Calculations on a (10-1)-oriented Lu6Ge4O17 surface (P2/c, monoclinic) (O termination above Ge and Lu, from the bulk band edges) with HSE06 yield an ionization potential of 7.91 eV. Calculations on Zr on Sc's site in YScO3 (P63cm) with r2SCAN with HSE06 band edges yield a zero phonon line (hole capture at charge 0) of 4.04 eV, a relaxation energy (hole capture at charge 0) of 1.13 eV, a mean phonon energy (hole capture at charge 0) of 60 meV, a lower bound on the Huang Rhys factor (hole capture at charge 0) of 18.8, a classical barrier to nonradiative capture (hole capture at charge 0) of 1.89 eV and an emission peak if radiative (hole capture at charge 0) of 2.92 eV. With r2SCAN+U, we obtain for a (210)-oriented schafarzikite-type MnSb2O4 surface (SbO2 termination above SbO2, O, Sb (out of SbO), O, Mn2Sb2, O, O, O (out of SbO), O, 2 O (out of SbO2), Sb (out of SbO2) and 2 Mn, from the bulk band edges) an electron affinity of 3.92 eV. Calculations on a disordered solid solution of LuV0.5Cr0.5O3 (Pnma, orthorhombic) with r2SCAN+U yield a mixing energy of 3.1 meV/atom, an interaction parameter of 0.062 eV per shared site, a net spin moment of 0.00 μB/atom, a density of 8.47 g/cm³ and a volume above Vegard's law of -0.3 %.